According to DFT (r2SCAN), Ba2RuTaO6 (space group Fm-3m) has a calculated bandgap of 0.0 eV.
According to hybrid DFT (HSE06), Lu2CS (space group P63/mmc) has a volume of 18 Å^3/atom.
According to SevenNet-l3i5 (machine-learned potential), Mo4Al3Pt (space group Fmm2) has a ΔH_f of -0.2 eV/atom.
At the HSE12s level, ZrIrLiAl (space group F-43m) (on the lattice of ZrIrCuAl) (remark: without LO-TO splitting) shows a top zone-centre optical mode of 431 1/cm.